Calculated properties

SrPb2NdGaTi3O12 (#1), Al substitutional on Ti by the study of a defect (r2SCAN, against HSE06's band edges) -> defect formation energy (DFE) with EF at the center of the band gap, under defect-favoring growth conditions -0.01 eV
Cu2MgGeTe4 (#121), H interstitial by the study of a defect (r2SCAN+rVV10, against HSE06's band edges) -> defect formation energy (DFE) with EF at the center of the band gap, under defect-favoring growth conditions 1.79 eV
Ga3Al5Sb8 (P-4), interstitial H by the study of a defect (r2SCAN+rVV10, against HSE06's band edges) -> defect formation energy (DFE) with EF at the center of the band gap, under defect-favoring growth conditions 1.64 eV
Mg2CdS3 (#36), Na substitutional on Mg by the study of a defect (r2SCAN, against HSE06's band edges, with one trapped carrier's self-interaction removed) -> defect formation energy (DFE) with EF at the center of the band gap, under defect-favoring growth conditions 0.59 eV
ordered In0.2Al0.8Sb0.8As0.2 (#160), H interstitial by the study of a defect (r2SCAN+rVV10, against HSE06's band edges) -> defect formation energy (DFE) with EF at the center of the band gap, under defect-favoring growth conditions 1.84 eV
irarsite (IrAsS) (#198), H interstitial by the study of a defect (r2SCAN+rVV10, against HSE06's band edges) -> defect formation energy (DFE) with EF at the center of the band gap, under defect-favoring growth conditions 1.85 eV
RbNa2BiTe3 (P213), interstitial H by the study of a defect (r2SCAN+rVV10, against HSE06's band edges) -> defect formation energy (DFE) with EF at the center of the band gap, under defect-favoring growth conditions 1.60 eV, formation energy of interstitial H⁺ with the Fermi level at the valence band maximum 0.49 eV
Cu2HgSnTeSe3 (#8), H interstitial by the study of a defect (r2SCAN+rVV10, against HSE06's band edges) -> defect formation energy (DFE) with EF at the center of the band gap, under defect-favoring growth conditions 1.35 eV
Sr3YAlNb4SiO14 (#4), H interstitial by the study of a defect (r2SCAN, against HSE06's band edges) -> defect formation energy (DFE) with EF at the center of the band gap, under defect-favoring growth conditions 0.40 eV
Ba4Be4Ge19 (#217), P substitutional on Ge by the study of a defect (r2SCAN, against HSE06's band edges) -> defect formation energy (DFE) with EF at the center of the band gap, under defect-favoring growth conditions -0.25 eV
ZnBeTe2 (Pna21), interstitial H by the study of a defect (r2SCAN, against HSE06's band edges) -> defect formation energy (DFE) with EF at the center of the band gap, under defect-favoring growth conditions 1.67 eV
ScRhTe (#216), H interstitial by the study of a defect (r2SCAN, against HSE06's band edges) -> defect formation energy (DFE) with EF at the center of the band gap, under defect-favoring growth conditions 1.76 eV
Li3NdOTeSe (#129), N substitutional on O by the study of a defect (r2SCAN+rVV10, against HSE06's band edges, with one trapped carrier's self-interaction removed) -> defect formation energy (DFE) with EF at the center of the band gap, under defect-favoring growth conditions 0.25 eV
YSnI5 (#12), In substitutional on Sn by the study of a defect (r2SCAN+rVV10, against HSE06's band edges) -> defect formation energy (DFE) with EF at the center of the band gap, under defect-favoring growth conditions 0.20 eV
Mg3Be4Te7 (#4), Li substitutional on Be by the study of a defect (r2SCAN, against HSE06's band edges, with one trapped carrier's self-interaction removed) -> defect formation energy (DFE) with EF at the center of the band gap, under defect-favoring growth conditions -0.30 eV
β-HfB2O5, Na interstitial by the study of a defect (r2SCAN, against HSE06's band edges, with one trapped carrier's self-interaction removed) -> defect formation energy (DFE) with EF at the center of the band gap, under defect-favoring growth conditions 0.39 eV, formation energy of the interstitial with the Fermi level at midgap, referenced to the pure element -1.21 eV
YAl3C3 (#194), H interstitial by the study of a defect (r2SCAN, against HSE06's band edges) -> defect formation energy (DFE) with EF at the center of the band gap, under defect-favoring growth conditions 0.68 eV
KBa5Po(BO3)3 (#140), H interstitial by the study of a defect (r2SCAN, against HSE06's band edges) -> defect formation energy (DFE) with EF at the center of the band gap, under defect-favoring growth conditions 0.45 eV
NaLi2Al3Sb2Te2Br2 (P-4m2), Te vacancy by the study of a defect (r2SCAN+rVV10, against HSE06's band edges) -> defect formation energy (DFE) with EF at the center of the band gap, under defect-favoring growth conditions 2.30 eV
bixbyite In2O3 (#206), H interstitial by the study of a defect (r2SCAN, against HSE06's band edges) -> defect formation energy (DFE) with EF at the center of the band gap, under defect-favoring growth conditions -0.50 eV
Li2Cd29Sn2Te32 (#115), H interstitial by the study of a defect (r2SCAN, against HSE06's band edges, with one trapped carrier's self-interaction removed) -> defect formation energy (DFE) with EF at the center of the band gap, under defect-favoring growth conditions 1.34 eV
ordered CuAlTe0.25S1.75 (#6), H interstitial by the study of a defect (r2SCAN, against HSE06's band edges) -> defect formation energy (DFE) with EF at the center of the band gap, under defect-favoring growth conditions 1.38 eV
LiCuZnAl2Se2S3 (#20), As substitutional on Se by the study of a defect (r2SCAN, against HSE06's band edges) -> defect formation energy (DFE) with EF at the center of the band gap, under defect-favoring growth conditions 0.99 eV
rock-salt SrTe (Fm-3m), Rb on Sr's site by the study of a defect (r2SCAN, against HSE06's band edges, with one trapped carrier's self-interaction removed) -> defect formation energy (DFE) with EF at the center of the band gap, under defect-favoring growth conditions 0.17 eV